ordered PbSe0.5Te0.5 [No. 6], under biaxial strain of +3% in the (010) plane, other dimensions fixed by r2SCAN => m_e* 0.26 mₑ
ordered Na0.5Li0.5Se [No. 194] by optB86b-vdW => m_e* 0.29 mₑ
Hf1 S3 Se1 Sn1 [No. 156], uniaxial ε_[1-100] = +2.4%, ε_⊥ = 0 by PBEsol => m_e* 0.46 mₑ
Al1 As2 Ga2 P1 [No. 119], ε_biax = -2.4% in the (100) plane by PBEsol => m_e* 0.35 mₑ
In2AlPAs2 [Cm], +1.6% uniaxial strain along [010], other dimensions held by vdW-DF => m_e* 0.07 mₑ
Al1 Ga1 O6 Sc2 [No. 146], +0.75% shear deformation between [0001] and [1-100] by PBEsol (remark: doubtful) => m_e* 2.37 mₑ
Ga3 In1 S2 Se2 [No. 156], at a pressure of 2 GPa by PBE+D4 => m_e* 0.13 mₑ
La1 O6 Ta1 Zr1 [No. 149] by PBE (remark: doubtful) => m_e* 2.03 mₑ